Compound & Case & Theory & Conduction band minimum below the vacuum level [eV] \\
\hline
CuC2NH2Br & free-standing 2D crystal & HSE06 hybrid DFT & 3.3 \\